DFT results

HSE06 on r2SCAN geometries run on amorphous InGaZnO4 with a low mass density of 5.53 g cm⁻³, O atom (bonded to 2 Ga and 1 Zn at 1.78 to 2.01 Å), quenched, defect-free, sample ID 5 (remark: such values missed their lab check; a learned potential made the glass) finished: nuclear quadrupole coupling constant C_Q of ¹⁷O = 5.77 MHz